Ba3SrSb3 (P213) | r²SCAN+rVV10 | Fermi-level DOS including spin-orbit effects: 0.75 per eV per atom
Rh2CuSn4 (R-3m) | r2SCAN meta-GGA | Fermi-level DOS including spin-orbit effects: 0.38 per eV per atom
trigonal Pu2TlCl6 (P-31m) | r²SCAN+rVV10 | Fermi-level DOS including spin-orbit effects: 0.74 per eV per atom
orthorhombic Sn2CoZr3 (Pnma) | r2SCAN meta-GGA | Fermi-level DOS including spin-orbit effects: 0.57 per eV per atom
orthorhombic Au9Ni4Zr11 (Cmmm) | r2SCAN meta-GGA | Fermi-level DOS including spin-orbit effects: 0.48 per eV per atom
AgSb2TeS3 (R-3m) | r²SCAN+rVV10 | Fermi-level DOS including spin-orbit effects: 0.35 per eV per atom
orthorhombic PtFeV (Cmcm) | r2SCAN meta-GGA | Fermi-level DOS including spin-orbit effects: 0.63 per eV per atom | atomization energy per atom with SOC: 5.17 eV atom⁻¹
orthorhombic IrSrSb (Pnma) | r2SCAN meta-GGA | Fermi-level DOS including spin-orbit effects: 0.54 per eV per atom